D022 NbAl3 (I4/mmm, No. 139) ([001] axis strained uniaxially by +2.4%) was studied in SevenNet-0 (machine-learned potential), where its energy relative to the unstrained cell equals 3.859 meV/atom and its uniaxial stress, positive in tension equals 3.237 GPa.
A sheet of CoIrCl6 (+2.25% biaxial strain in its plane) was studied in PBE, where its energy relative to the unstrained cell equals 6.843 meV/atom and its mean in-plane stress, positive in tension equals 1.305 N/m.